Simulation summary

compound  symmetry  system  method  calculated band-gap energy [eV]
monoclinic CoCu<sub>5</sub>Al<sub>4</sub>  C2/m, #12  -  PBEsol  0.00
tetragonal Ni<sub>2</sub>AuCu(1 1 0) slab  P4mm, #99  film 7.7 angstroms in thickness  HSEsol  0.00
monoclinic PdP<sub>2</sub>S<sub>6</sub>  C2, #5  nanosheet, 1-layer slab  HSE06+D3  1.56
Sc2W2C3  C2/m  (110) surface, 9.1 Å film  r2SCAN  0.00
hexagonal V<sub>4</sub>SnC<sub>2</sub>Se(11-20) slab  P-6m2, #187  film 4.6 angstroms in thickness  HSE06  0.00
cubic RuRh<sub>3</sub>  Pm-3m, #221  -  r2SCAN+SOC  0.00
rhombohedral Zn<sub>8</sub>Se<sub>4</sub>TeS<sub>3</sub>  R3m, #160  -  HSE06  2.08
hexagonal Co<sub>2</sub>Pd(10-10) slab  P-62m, #189  film 3.9 angstroms in thickness  HSE06  0.00